Computed values

## monoclinic CoPdNi (#12), (100) facet, 5.3 Å thick layer
PBEsol results
work function Φ: 4.83 eV

## (100)-oriented orthorhombic As1 Ba4 Br5 surface (Immm, #71), 7.3 Å thin film
PBEsol results
work function Φ: 2.97 eV

## WIr8 (I4/mmm), (001) surface, 5.8 Å film
LDA results
work function Φ: 5.06 eV

## La$_3$Ga$_2$Ge$_4$, (001) thin film, thickness t ≈ 8 Å (ordered-cell indices), Zn substitution at the outermost Ga sites
HSE06 results
work function Φ: 3.81 eV

## orthorhombic VW$_2$GeSi$_5$ (#42), (100) facet, 9.0 Å thick layer
LDA results
work function Φ: 4.53 eV

## YRhBi2 (P4/nmm), (100) surface, 4.5 Å film
r²SCAN results
work function Φ: 4.10 eV

## cubic HfZrRuCo (#216), (110) facet, 4.5 Å thick layer
LDA results
work function Φ: 3.71 eV

## hexagonal Hf$_4$C$_2$AsS (#187), (11$\bar{2}$0) facet, 6.7 Å thick layer
HSE06 results
work function Φ: 3.69 eV

## ScTiIr, (001) thin film, film thickness ~8 Å, plane indexed on the ordered lattice
HSE06 results
work function Φ: 3.15 eV

## orthorhombic CaMgCu (#57), (100) facet, 5.7 Å thick layer
HSEsol results
work function Φ: 2.96 eV

## tetragonal LiUN$_2$ (#141), (001) facet, 16.5 Å thick layer
PBEsol+D3(BJ) results
work function Φ: 1.84 eV

## orthorhombic VNbO$_4$ (#60), (010) facet, 5.7 Å thick layer
PBEsol results
work function Φ: 4.37 eV